Computed values

## Si(100)-(2×1), with one H on each dimer atom versus amorphous Si3N4 with 4.3 NH2 and 4.3 NH per nm², initial uptake of bis(acetylacetonato)dioxomolybdenum with no inhibitor, precursor pressure at the surface 10 Pa
transition-state theory on optB88-vdW//r2SCAN+rVV10 (no better than guessing on published processes) results
remark: r2SCAN+rVV10 missed its lab check on sticking probabilities; first steps on ideal surfaces, not a film's selectivity; one patch of a glass that a learned potential made; the limits are for a further step that takes 1 s or no time; the slab has a lower form; this approach missed its lab check on selectivity; uptake on Si3N4 may be too low
lower limit of log10 of the uptake rate on H-terminated Si over that on Si3N4 (350 °C): -4.3
upper limit of log10 of the uptake rate on H-terminated Si over that on Si3N4 (350 °C): -2.0